Computed values

Task: estimate the scalar-relativistic Hartree-Fock result for an isolated neutral Ar–In atom pair (lowest electronic state found, head-on collision, vs. center-of-mass energy) (remark: not checked against measurements).
Answer: minimum approach distance at an energy of 1 eV 2.523 Å, minimum approach distance at an energy of 3 eV 2.134 Å, minimum approach distance at an energy of 10 eV 1.754 Å, minimum approach distance at an energy of 30 eV 1.437 Å, minimum approach distance at an energy of 100 eV 1.098 Å and minimum approach distance at an energy of 300 eV 0.827 Å

Task: estimate the scalar-relativistic PBE0 result for an isolated neutral O–Xe atom pair (lowest electronic state found, head-on collision, vs. center-of-mass energy) (remark: not checked against measurements).
Answer: minimum approach distance at an energy of 1000 eV 0.4758 Å and minimum approach distance at an energy of 3000 eV 0.3092 Å

Q: What does scalar-relativistic r2SCAN give for an isolated pair of neutral Te and Pb atoms (lowest electronic state found, head-on collision, by centre-of-mass energy) (remark: not checked against measurements)?
A: The minimum approach distance at an energy of 300 eV is 1.049 Å, the minimum approach distance at an energy of 1000 eV is 0.786 Å and the minimum approach distance at an energy of 3000 eV is 0.576 Å.

Task: estimate the scalar-relativistic r2SCAN result for an isolated neutral Se–Ir atom pair (lowest electronic state found, head-on collision, vs. center-of-mass energy) (remark: not checked against measurements).
Answer: minimum approach distance at an energy of 300 eV 0.921 Å, minimum approach distance at an energy of 1000 eV 0.682 Å and minimum approach distance at an energy of 3000 eV 0.505 Å

Q: What does scalar-relativistic LDA give for an isolated pair of neutral C and Pd atoms (lowest electronic state found, head-on collision, by centre-of-mass energy) (remark: not checked against measurements)?
A: The minimum approach distance at an energy of 1000 eV is 0.4079 Å and the minimum approach distance at an energy of 3000 eV is 0.2633 Å.

Task: estimate the scalar-relativistic PBE0 result for an isolated neutral Zn–Ta atom pair (lowest electronic state found, head-on collision, vs. center-of-mass energy) (remark: not checked against measurements; lacks spin-orbit coupling, which matters here).
Answer: minimum approach distance at an energy of 1 eV 2.119 Å, minimum approach distance at an energy of 3 eV 1.926 Å, minimum approach distance at an energy of 10 eV 1.646 Å, minimum approach distance at an energy of 30 eV 1.374 Å and minimum approach distance at an energy of 100 eV 1.098 Å

Task: estimate the scalar-relativistic MP2 result for an isolated neutral Li–V atom pair (lowest electronic state found, head-on collision, vs. center-of-mass energy) (remark: not checked against measurements; less sure, as one determinant describes the pair poorly).
Answer: minimum approach distance at an energy of 1 eV 1.725 Å

Task: estimate the scalar-relativistic LDA result for an isolated pair of neutral Ge and Re atoms (lowest electronic state found, head-on collision, by centre-of-mass energy) (remark: not checked against measurements; lacks spin-orbit coupling, which matters here).
Answer: minimum approach distance at an energy of 1 eV 1.747 Å, minimum approach distance at an energy of 3 eV 1.692 Å, minimum approach distance at an energy of 10 eV 1.564 Å, minimum approach distance at an energy of 30 eV 1.376 Å and minimum approach distance at an energy of 100 eV 1.120 Å